- CoCu(001) (space group P2/m), film 12.1 angstroms in thickness: MEAM (force field) E_surf 1.4 J/m2
- CaMg2Sb2(0001) (space group P-3m1), film 7.5 angstroms in thickness: HSE06@PBE calculated minimum direct energy gap 2.280 eV